Rb3Cl2Br (P-3m1) by r2SCAN meta-GGA (remark: without LO-TO splitting) => highest phonon wavenumber at q = 0 (without LO–TO splitting) 149 cm⁻¹
CuIn (P6_3/mmc), uniaxial strain ε = +3% along [1-100] by r2SCAN meta-GGA (remark: doubtful: the k-mesh, or the interpolation on it, may be too coarse; without LO-TO splitting) => highest phonon wavenumber at q = 0 (without LO–TO splitting) 241 cm⁻¹